Computed values

A complex of Ti incorporated on the Hf sublattice and the H interstitial in m-HfO2 (charge state 0, C1 symmetry) was studied in r2SCAN, where its H–O bond length at the defect equals 0.985 Å, its H···O distance from the defect H atom to the nearest acceptor it points toward equals 1.802 Å and its total spin magnetic moment equals 1 μ_B.
Y on La's site next to interstitial H in hexagonal La2O3 in P-3m1 (charge +1, C1 symmetry) was studied in PBEsol at r²SCAN's lattice, where its H–O bond length at the defect equals 1.000 Å and its H···O distance from the defect H atom to the nearest acceptor it points toward equals 1.857 Å.